According to MACE-MPA-0 (machine-learned potential), a neutral Ru-on-Mg antisite defect (Ru_Mg) in MgRuSn4 in I4/mcm, tetragonal (24-atom cell, μ_i = μ_i(pure element)) has an E_form of 0.61 eV.
According to PBEsol, the neutral H interstitial (H_i) in In2AlP2Sb in I4mm, tetragonal (30-atom cell, μ_i = μ_i(pure element)) (remark: doubtful: it includes the strain energy of another functional's geometry) has an E_form of -0.35 eV.
According to PET-OMat-S (machine-learned potential), a neutral In interstitial (In_i) in InGa2AlSb4 in R3m, rhombohedral (32-atom cell, μ_i = μ_i(pure element)) has an E_form of 1.26 eV.
At the PBEsol level, a neutral Te vacancy (next to 3 Ge and 3 Sb) in a sheet of GeSb2SeTe3 (28-atom cell, from the pure elements) (remark: doubtful: it includes the strain energy of another functional's geometry) shows an E_form of 1.73 eV.
According to PBEsol, a neutral Se-site vacancy (V_Se) in Pb2CdS2Se in P-3m1, trigonal (24-atom cell, μ_i = μ_i(pure element)) (remark: doubtful) has an E_form of 2.01 eV.
At the PBE level, a neutral Si-site vacancy (V_Si) (site 2 of 2) in HfZrSi2O8 in I-4m2, tetragonal (36-atom cell, μ_i = μ_i(pure element)) shows an E_form of 14.74 eV.
At the MACE-MPA-0 (machine-learned potential) level, a neutral Ge vacancy (site 1 of 3) in Ge3Si3N8 in Pm (28-atom cell, from the pure elements) shows an E_form of 8.86 eV.
According to PBE, a neutral Mg-site vacancy (V_Mg) in antifluorite Mg2Ge (Mg-rich case, periodic cell with 24 atoms) (remark: doubtful: it includes the strain energy of another functional's geometry) has an E_form of 1.48 eV.